Calculated properties

formula & symmetry & case & theory & remark & result \\
\hline
tetragonal Nb$_{5}$Se$_{4}$ & I4/m & r2SCAN structure & r²SCAN & - & product of bulk resistivity and electron mean free path for current along a, with constant mean free path 25.9 ×10⁻¹⁶ Ω m²; (ρ₀λ)_c, constant mean free path 14.6 ×10⁻¹⁶ Ω m²; ρλ (constant λ, from direction-averaged σ) 20.6 ×10⁻¹⁶ Ω m² \\
Pb2P3O10 & Cm & r2SCAN structure, axes c < a < b & r2SCAN + SOC & - & ρλ (constant λ, from direction-averaged σ) 43.5 ×10⁻¹⁶ Ω m² \\
tetragonal Pd$_{5}$ZnP & P4/mmm & - & HSE06 & not checked against measurements & product of bulk resistivity and electron mean free path for current along a, with constant mean free path 17.9 ×10⁻¹⁶ Ω m²; (ρ₀λ)_c, constant mean free path 13.0 ×10⁻¹⁶ Ω m²; orientation-averaged ρ₀λ figure of merit in the constant-mean-free-path approximation 15.9 ×10⁻¹⁶ Ω m² \\
orthorhombic TaIr & Pmma & r2SCAN structure, axes b < c < a & HSE06 & - & product of bulk resistivity and electron mean free path for current along a, with constant mean free path 12.6 ×10⁻¹⁶ Ω m²; ρ₀λ product along b (constant mean free path approximation) 6.56 ×10⁻¹⁶ Ω m²; (ρ₀λ)_c, constant mean free path 10.2 ×10⁻¹⁶ Ω m²; ρλ (constant λ, from direction-averaged σ) 9.09 ×10⁻¹⁶ Ω m² \\